gaseous N2H4⁺ (doublet, cation of: hydrazine) was studied in ωB97X-D3(BJ), where its Hirshfeld charge on each NH2 group equals 0.50 e and its Hirshfeld spin population on each NH2 group equals 0.50.